| formula | space group | functional | occupation n_3p per Al atom | occupied Al 3p band center relative to the valence band maximum [eV] | occupation n_3d per Ti atom | occupied Ti 3d band center relative to the valence band maximum [eV] | occupation n_3d per V atom | occupied V 3d band center relative to the valence band maximum [eV] |
|---|---|---|---|---|---|---|---|---|
| AlTiV2O6 | R3 | r2SCAN+U | 0.6 | -6.64 | 2.0 | -5.32 | 3.2 | -2.18 |